{"compound": "Ta₂HfC₂", "space_group": "R3̄m", "method": "r2SCAN", "volume [Å³/atom]": 13}
{"compound": "Ta₁₉Hf₆C₂₁N₆", "space_group": "P3̄1m", "method": "r2SCAN", "formation energy [eV/atom]": -0.9}
{"compound": "VCuO₃", "space_group": "C2/m", "method": "HSE06", "net magnetic moment [μB/atom]": 0.0}
{"compound": "ordered Hg₀.₇₅Zn₀.₂₅Te", "space_group": "I4̄2m", "method": "r²SCAN+rVV10", "bulk modulus [GPa]": 45}
{"compound": "WAlLaO₆(101̄2) surface", "space_group": "P3̄1c", "method": "r2SCAN", "surface energy [J/m2]": 1.0}
{"compound": "Si16S31", "space_group": "P1", "method": "r²SCAN+rVV10", "volume [Å³/atom]": 22}
{"compound": "Y₃As₅O₁₂(100) surface", "space_group": "I4̄3m", "method": "r2SCAN", "surface energy [J/m2]": 0.7}
{"compound": "LaI₂Cl", "space_group": "Cmcm", "system": "compare: mixture", "method": "RPBE", "volume in RPBE [Å³ per atom]": 74.03, "formation energy in RPBE [eV per atom]": -1.803}
{"compound": "OsCo₂Ta₃N", "space_group": "Fd3̄m", "method": "r2SCAN", "volume [Å³/atom]": 13}
{"compound": "LuGd₇Si₆O₂₄", "space_group": "R3", "method": "HSE06", "formation energy [eV/atom]": -3.3}
{"compound": "ordered Mg₀.₅Hg₀.₅In₂Se₄", "space_group": "Pm", "method": "r²SCAN+rVV10", "formation energy [eV/atom]": -0.7}
{"compound": "WTa", "space_group": "Cmmm", "method": "r2SCAN", "density [g/cm³]": 18.05, "energy above competing phases [meV/atom]": 46, "cohesive energy [eV/atom]": 8.02, "states at Fermi level [per eV per atom]": 0.76}
{"compound": "Co₅Si(001) surface", "space_group": "Pmmn", "method": "r2SCAN", "work function [eV]": 4.5}
{"compound": "Ta₄Hf₄GeSi₈As₃SeS₃", "space_group": "Cm", "method": "r2SCAN", "net magnetic moment [μB/atom]": 0.0}
{"compound": "Bi₃YO₆", "space_group": "R3̄", "system": "sodium interstitial (Naᵢ)", "method": "the study of a defect (r²SCAN, against HSE06's band edges)", "defect's formation energy in mid-gap, under the growth that favours it [eV]": 0.59, "mid-gap cost of interstitial Na from its element [eV]": -1.05}
{"compound": "MgGa₂S₄ (magnesium thiogallate)", "space_group": "C2/c", "method": "r2SCAN", "density [g/cm³]": 3.29, "energy above competing phases [meV/atom]": -17, "cohesive energy [eV/atom]": 3.83}
{"compound": "AlCu₁₆La₁₅O₄₈", "space_group": "Cm", "method": "r²SCAN+U", "net magnetic moment [μB/atom]": 0.0}
{"compound": "Cu₂O (copper(I) oxide)", "space_group": "Pbcm", "system": "(010) face", "method": "r²SCAN+U+rVV10", "surface energy [J/m2]": 1.1}
{"compound": "ZrHf₂O₆(001) surface", "space_group": "P2₁/c", "system": "against: InP", "method": "HSE06, as a correction to r²SCAN", "ionisation energy by HSE06 [eV]": 8.30, "electron affinity by HSE06 [eV]": 2.91}
{"compound": "Sc₃AgS₄Cl₂", "space_group": "C2/m", "method": "r2SCAN", "calculated least direct gap [eV]": 1.90}
{"compound": "KB₄C₂N₃", "space_group": "Cmcm", "method": "r2SCAN", "formation energy [eV/atom]": -0.9}
{"compound": "Ni₂Fe₃Mn₃Zr₄", "space_group": "R3̄m", "method": "r2SCAN", "remark": "the magnetic order is undecided", "largest atomic moment [μB]": 3.14, "magnetisation [T]": 0.86, "size of the spin polarisation at Fermi level [%]": 20, "lead of parallel spins over the best other order [meV per magnetic atom]": 0.0}
{"compound": "ordered Sn₁.₅Si₀.₅O₆P", "space_group": "P1", "method": "r2SCAN", "depth of the self-trapped electron's level [eV]": 3.20, "electron self-trapping energy [eV]": 1.35, "depth of the level of an electron self-trapped on Sn [eV]": 3.20}
{"compound": "ordered Ga₀.₂Al₀.₈P", "space_group": "Cmc2₁", "method": "r2SCAN", "volume [Å³/atom]": 21}
{"compound": "MnP-type palladium monosilicide", "space_group": "Pnma", "method": "r²SCAN+rVV10", "bulk modulus [GPa]": 169}
{"compound": "SrLaInS4", "space_group": "Pnma", "method": "r²SCAN+rVV10", "density [g/cm³]": 4.62, "energy above competing phases [meV/atom]": 27, "cohesive energy [eV/atom]": 4.91}
{"compound": "Ir₅Mn", "space_group": "P2/m", "method": "r2SCAN", "spin polarisation of the current, negative for the minority spin [%]": 0.00, "lowest plasma frequency of any direction [eV]": 3.66, "highest plasma frequency of any direction [eV]": 6.50, "resistivity times mean free path [10⁻¹⁶ Ω m²]": 8.4, "resistivity times mean free path, along the best axis [10⁻¹⁶ Ω m²]": 6.4, "resistivity times mean free path, along the worst axis [10⁻¹⁶ Ω m²]": 15.6}
{"compound": "Pt₅Rh(0001) surface", "space_group": "P3̄m1", "system": "another cut", "method": "r2SCAN", "surface energy [J/m2]": 1.6}
{"compound": "Al₁₂Pd₇V", "space_group": "P3m1", "system": "no spin", "method": "r2SCAN", "density [g/cm³]": 5.81, "cohesive energy [eV/atom]": 4.47, "states at Fermi level [per eV per atom]": 0.422}
{"compound": "NaLi4Cu5Te5", "space_group": "I-4", "method": "r²SCAN+rVV10", "formation energy [eV/atom]": -0.6}
{"compound": "BaCa₂O₆", "space_group": "P1̄", "method": "r2SCAN", "net magnetic moment [μB/atom]": 0.0}
{"compound": "Ge₁₁O₁₆", "space_group": "P1", "method": "r2SCAN", "density [g/cm³]": 5.52, "cohesive energy [eV/atom]": 4.77}